Calculated properties

We ran HSE06 on r2SCAN geometries on an O atom (bonded to 4 Zn; 3.80 Å from the defect) at an O vacancy holding two H (charge 0; as two H on metals; the missing O was bonded to 1 Ga and 2 Zn; nearest metals Zn at 1.8 Å, Zn at 1.9 Å, Ga at 2.4 Å, Zn at 3.3 Å and Ga at 3.3 Å) in In-Ga-Zn oxide (amorphous, 1:1:4 metal atomic ratio) (remark: such values missed their lab check; a learned potential made the glass; the sign means little, as η is near 1) and found that its ¹⁷O NMR quadrupolar coupling parameter C_Q is 2.67 MHz.

We ran r2SCAN+rVV10 on aniline adsorbed on hydroxylated α-Al2O3(0001), with 15.3 bridging OH per nm² (coverage 0.73 per nm², intact) and found that its net atoms-in-molecules (Bader) charge on the adsorbate is 0.05 e and its E_vac(after adsorption) − E_vac(before adsorption) is -0.13 eV.

When the reaction Ge2H6(g) + H* → GeH3* + GeH4(g) (exchange with a surface group; the molecule's Ge atom gives one of its own H atoms to the leaving group, and takes the surface's) at a surface Ge atom next to Si on (2×1) phase of H-covered Si(001) (2.36 nm² cell) is calculated with r2SCAN+rVV10, the interatomic distance of the newly created Ge-Ge bond in the reaction product is 2.41 Å and the Ge-H bond length of the newly formed bond in the product is 1.53 Å.

When the reaction Si-O + HF → Si-F + H-O of one molecule with one Si-O bond in amorphous SiOCN network in which 11% of the atoms are hydrogen (simulation cell Si40O40N18C10H14) (at one 1.62 Å bond picked as typical, with the attacked Si bonded to 3 O and 1 N, and the leaving O to 2 Si at an angle of 120° to the bond) is calculated with r2SCAN+rVV10 (remark: not checked against measurements; the glass is a bond-switching model), the energy of the molecular precursor state relative to the gas-phase molecule plus the empty glass is -0.50 eV.